Calculated properties

When an O vacancy near the amorphous Al$_{2}$O$_{3}$/β-Ga$_{2}$O$_{3}$(-201) interface (site 3.3 Å inside β-Ga$_{2}$O$_{3}$, measured from interface 1, coordinated by 3 Ga) is calculated with HISS (remark: one site in one model; the same calculation in HSE06 missed its lab check), the defect effective U parameter centered on charge state +1 is -0.32 eV.
We ran DFT (r2SCAN) on an O atom (bonded to 4 Zn; 3.39 Å from the defect) at an O vacancy (charge +2; the missing O was bonded to 1 In and 3 Zn; nearest metals Zn at 2.2 Å, Zn at 2.2 Å, In at 2.6 Å, Zn at 2.6 Å and Zn at 3.5 Å) in amorphous In-Zn oxide (In:Zn = 1:3) (remark: not checked against measurements; a learned potential made the glass; without the cell's charged background, about 0.2 eV higher per unit of positive charge; with the core hole its sign may differ) and found that its O 1s binding energy shift without final-state effects, relative to the O average in the defect-free film is 0.29 eV and its initial-state ΔBE(O 1s) vs. the same atom without the defect is 0.47 eV.